Calculated properties

formula; system; functional; remark; result
bare W(110); (diisopropylamino)silane adsorbed, 1.13 nm² cell, gas at 10 Pa; transition-state theory on r2SCAN+rVV10; -; log10 of the equilibrium fractional coverage by the intact molecule at 250 °C, ignoring reactions 0.0
clean (0001) facet of Ru; "(benzene)(1,3-cyclohexadiene)ruthenium adsorbed on a full inhibitor layer of butanethiol (bound by BuSH → C4H9S* + ½ H2; 5.7 per nm²), 10 Pa gas pressure, 1.57 nm² cell"; transition-state theory on optB88-vdW//r2SCAN+rVV10; "not checked against measurements; with estimated vibrations"; log10 of the equilibrium fractional coverage by the intact molecule at 250 °C, ignoring reactions -8.2
clean (110) facet of Mo; "MoCl5 adsorbed on a full inhibitor layer of pyrrole (bound by pyrrole → C4H4N* + ½ H2; 4.6 per nm²), less one molecule per cell,, 10 Pa gas pressure, 1.54 nm² cell"; transition-state theory on r2SCAN+rVV10; "not checked against measurements; the inhibitors move aside, over an unknown barrier; with estimated vibrations"; log10 of the equilibrium fractional coverage by the intact molecule at 400 °C, ignoring reactions 0.0
clean (111) facet of Cu; "bis(ethylcyclopentadienyl)ruthenium adsorbed on a full inhibitor layer of 1,3-dimethylimidazol-2-ylidene (bound by IMe → C5H7N2* + ½ H2; 3.4 per nm²), less one molecule per cell,, 10 Pa gas pressure, 1.48 nm² cell"; transition-state theory on rev-vdW-DF2//r2SCAN+rVV10; "not checked against measurements; with estimated vibrations"; log10 of the equilibrium fractional coverage by the intact molecule at 250 °C, ignoring reactions -8.1
amorphous HfO2 with 6.7 OH per nm²; "HfI4 adsorbed on a full inhibitor layer of butylphosphonic acid (bound by BuPO3H2 + OH* → PC4H10O3* + H2O; 3.3 per nm²), 1.19 nm² cell, gas at 10 Pa"; transition-state theory on optB88-vdW//r2SCAN+rVV10; "not checked against measurements; one patch of a glass that a learned potential made; with estimated vibrations"; log10 of the equilibrium fractional coverage by the intact molecule at 250 °C, ignoring reactions -7.2
OH-terminated amorphous SiO₂ (4.1 OH nm⁻²); "(1,3-cyclohexadiene)(p-cymene)ruthenium adsorbed on a full inhibitor layer of (dimethylamino)trimethylsilane (bound by SiMe3(NMe2) + H* → SiC3H9* + C2H7N; 2.8 per nm²), 10 Pa gas pressure, 1.45 nm² cell"; transition-state theory on ωB97M-V//r2SCAN+rVV10; "not checked against measurements; one patch of a glass that a learned potential made; the slab has a lower form; with estimated vibrations"; log10 of the equilibrium fractional coverage by the intact molecule at 250 °C, ignoring reactions -7.6
β-Si₃N₄(0001) with 6.0 × 10¹⁴ cm⁻² OH and 6.0 × 10¹⁴ cm⁻² NH; "tetrakis(dimethylamido)hafnium adsorbed on a full inhibitor layer of bis(dimethylamino)dimethylsilane (bound by SiMe2(NMe2)2 + H* → SiC4H12N* + C2H7N; 2.0 per nm²), less one molecule per cell,, 10 Pa gas pressure, 1.50 nm² cell"; transition-state theory on rev-vdW-DF2//r2SCAN+rVV10; "not checked against measurements; the slab has a lower form; with estimated vibrations"; log10 of the equilibrium fractional coverage by the intact molecule at 250 °C, ignoring reactions -6.3
clean TiN(100); "tetrakis(dimethylamido)zirconium adsorbed on a full inhibitor layer of acetylacetone (enol) (bound by Hacac → C5H7O2* + ½ H2; 3.4 per nm²), 10 Pa gas pressure, 1.78 nm² cell"; transition-state theory on rev-vdW-DF2//r2SCAN+rVV10; "not checked against measurements; its electronic state is in doubt; with estimated vibrations"; log10 of the equilibrium fractional coverage by the intact molecule at 250 °C, ignoring reactions -10.2
OH-terminated amorphous Al₂O₃ (7.2 OH nm⁻²); "tetrakis(dimethylamido)molybdenum adsorbed on a full inhibitor layer of (dimethylamino)trimethylsilane (bound by SiMe3(NMe2) + H* → SiC3H9* + C2H7N; 2.7 per nm²), less one molecule per cell,, 10 Pa gas pressure, 1.11 nm² cell"; transition-state theory on r2SCAN+rVV10; "not checked against measurements; one patch of a glass that a learned potential made; the slab has a lower form; with estimated vibrations"; log10 of the equilibrium fractional coverage by the intact molecule at 250 °C, ignoring reactions -7.1
OH-terminated amorphous Ta₂O₅ (4.7 OH nm⁻²); dimethylbis(methylcyclopentadienyl)hafnium adsorbed, 10 Pa gas pressure, 1.27 nm² cell; transition-state theory on r2SCAN+rVV10; "not checked against measurements; one patch of a glass that a learned potential made; the slab has a lower form"; log10 of the equilibrium fractional coverage by the intact molecule at 250 °C, ignoring reactions -1.6
OH-terminated amorphous TiO₂ (4.1 OH nm⁻²); (ethylcyclopentadienyl)(pyrrolyl)ruthenium adsorbed, 10 Pa gas pressure, 1.46 nm² cell; transition-state theory on rev-vdW-DF2//r2SCAN+rVV10; "not checked against measurements; one patch of a glass that a learned potential made"; log10 of the equilibrium fractional coverage by the intact molecule at 250 °C, ignoring reactions -1.2